Computed values

Nb5Pd in No. 65
functional: DFT (PBEsol)
lowest Γ-point phonon frequency excluding acoustic modes (imaginary reported as negative): 112.3 cm-1

ordered RbI0.5Cl0.5 in No. 38
functional: PBEsol+D3(BJ)
remark: doubtful: it includes the strain energy of another functional's geometry
ΔEf: -1.9 eV per atom

Ta3Tl in P4/mmm, at 3 GPa
functional: hybrid DFT (HSE06)
remark: without LO-TO splitting
highest optical phonon frequency at Γ: 191 cm-1

In3Al2SbSe6 in No. 12
functional: SCAN+rVV10
remark: doubtful: it includes the strain energy of another functional's geometry
ΔEf: -0.5 eV per atom

TiNbCr4 in F-43m
functional: SevenNet-0 (machine-learned potential)
remark: without LO-TO splitting
highest optical phonon frequency at Γ: 343 cm-1

Ga4Al2N3P3 in C222
functional: MACE-MPA-0 (machine-learned potential)
lowest Γ-point phonon frequency excluding acoustic modes (imaginary reported as negative): 100.2 cm-1

As2Se3 in No. 166, +3.6% (0001) biaxial strain
functional: DFT-LDA
remark: doubtful: the gap is so narrow that the bands may be crossed or inverted
calculated direct gap Eg,dir: 0.103 eV
expt.: unstrained As2Se3 (phase not stated): smallest direct gap = 2.2 eV (single crystal, optical absorption and photoconduction)

RbNaS in No. 187
functional: MACE-MPA-0 (machine-learned potential)
B0: 20 GPa